Within DFT-PBE, a neutral B vacancy (3-fold site) in B2CSe (space group R3m) (28-atom cell) (remark: doubtful: the moment doesn't fit the electron count, so bands are partly filled on this k-mesh) is found to have a total magnetic moment per cell of 0.778 μB and a maximum local spin moment of 0.066 μB.

The neutral point defect As$_{\mathrm{Al}}$ (site 6 of 6) in Al$_{2}$AsSb (space group No. 156) (supercell of 48 atoms) was studied in DFT (r2SCAN), where its total magnetic moment per cell equals 0.000 μB and its maximum local spin moment equals 0.000 μB.

The point defect Ga$_{\mathrm{Ti}}$ in cubic strontium titanium oxide (space group No. 221) (on 1 of 8 sublattice sites) was studied in DFT-PBEsol (remark: doubtful), where its total magnetic moment per cell equals 0.238 μB and its maximum local spin moment equals 0.019 μB.

Ti substituting for Ta in Li2TaSbO6 (space group R3) (1 in 4) was studied in mBJ, where its total magnetic moment per cell equals 1 μB and its maximum local spin moment equals 0.299 μB.